Computed values

bare Ir(111), surface Ir atom (bonded to H and 9 Ir, and to Si of the adsorbate; 0.2 Å above the adsorbate-free surface's top heavy atom) beside reacted SiH2I2 (split into SiH (on Ir), H (on Ir) and 2 × I (on Ir)), coverage 0.98 per nm² by r2SCAN on r2SCAN+rVV10 geometries (remark: other products may be lower) -> Ir Bader charge (ground state) -0.33 e, Bader charge of Ir with the core hole (hole charge included) -0.45 e